Within LDA+U, Li$_{2}$TiN$_{2}$ (space group No. 164) (-1.2% uniaxial strain along [1-100]) (remark: without LO-TO splitting) is found to have a highest-frequency Γ mode without LO–TO splitting of 707 1/cm.